Calculations on the (001) surface of (N2O)(SO2F2)3 (space group P1, no. 1) with r2SCAN+rVV10 yield a γ_surf of 0.13 J/m^2.
Calculations on CaTi2O4 (space group Cmcm, no. 63) with r2SCAN (remark: the magnetic order is undecided) yield a maximum local magnetic moment of 0.08 μB, a magnetisation μ0M of 0.00 T, an abs(P(EF)) of 0.00 % and an energy gain of the FM state over the most stable alternative spin configuration of -2 meV per magnetic atom.
With HSE06, we obtain for GaAl(BO3)2 (space group R-3, no. 148) a calculated energy band gap of 7.02 eV.
With r2SCAN, we obtain for the (121) surface of Nb2Fe2GeSi (space group Pmc21, no. 26) a γ_surf of 2.14 J/m^2.
With r2SCAN, we obtain for the (101) surface of BaRhPdInPb (space group P4/nmm, no. 129) a γ_surf of 0.83 J/m^2.
Calculations on Au (space group P-3m1, no. 164) with r2SCAN+rVV10 yield an area-weighted mean surface energy from the Wulff construction of 1.02 J/m^2, a Wulff area fraction of the main facet family of 37 %, a flatness of the minimum-surface-energy crystal shape of 1.3, an elongation of the equilibrium crystal shape of 1, a sphericity of the equilibrium crystal shape of 0.92 and a formation energy of a 5-nanometer particle of 0.260 eV atom⁻¹. Measurements on Au (fcc, Fm-3m) find a mean surface energy of 1.4 J/m².
With HSE06, we obtain for ordered Ga0.5Al0.5Sb (space group I-42d, no. 122) a calculated Eg^dir of 1.49 eV and a calculated Eg (with SOC) of 1.16 eV.
With r2SCAN, we obtain for Ge11As9 (space group Pnnm, no. 58) an enthalpy of formation of -0.03 eV atom⁻¹.
With r2SCAN+rVV10, we obtain for DyMoO4Br (space group P-1, no. 2) (remark: 4f moments left out) a net spin moment of 0.00 μB/atom.
With r2SCAN+U, we obtain for the (010) surface of ZnFe7Si4O16 (space group Pc, no. 7) (on: cation) an adsorption energy E_ads of H2O on a surface metal or metalloid cation of -0.98 eV, an adsorption energy E_ads of NH3 on a surface metal or metalloid cation of -1.34 eV and a cation-site adsorption energy of H2O relative to that of NH3 of 0.36 eV.
With HSE06, we obtain for YbAlV2O8 (space group C2/m, no. 12) (remark: the magnetic order is undecided) a net spin moment of 0.00 μB/atom.
Calculations on CrMn5RhIr5Pd (space group I4mm, no. 107) with r2SCAN yield a K0 of 207 GPa.
With HSE06, we obtain for GaNbO4 (space group C2/m) a calculated Eg^dir of 5.53 eV, a density of 5.07 g cm⁻³ and a decomposition energy ΔEd (compound minus competing phases) of -14 meV/atom.
With r2SCAN, we obtain for the (001) surface of Mg3Pd20Si6 (space group I4/mmm, no. 139) an Ead (intact H2, r2SCAN) of -0.18 eV.
With r2SCAN, we obtain for Co3NiSi4 (space group P1, no. 1) a K0 of 224 GPa.
With r2SCAN+rVV10, we obtain for ZnAlAsSe (space group R3m, no. 160) a density of 4.54 g cm⁻³, a decomposition energy ΔEd (compound minus competing phases) of 0 meV/atom and a cohesive energy per atom of 3.51 eV atom⁻¹.